Formula & System & Theory & Ge-N Wiberg bond order (bond to the leaving group) & Intrinsic atomic orbital charge on the central Ge [e] & Intrinsic atomic orbital charge on the leaving N [e] \\
\hline
third intermediate in the aqueous cleavage of the Ge-N bond of Ge(OH)3-NHGeH3 (a cluster model of germanium oxynitride) by H2O2 (keeping its O-O bond) & 3 further explicit waters, etchant at 1 mol/L, associative path; at this point: adduct & ωB97M-V/SMD//B3LYP-D4 & 0.48 & 1.69 & -0.86 \\
first transition state in the aqueous cleavage of the Ge-N bond of GeF3-NH2 (a cluster model of the oxidised surface of a nitride of Ge) by HF with H3O⁺ & 3 further explicit waters, etchant at 1 mol/L, its parts already together, associative path; at this point: Ge-F forms and H transfer & ωB97M-V/SMD//B3LYP-D4 & 0.89 & 1.94 & -0.93 \\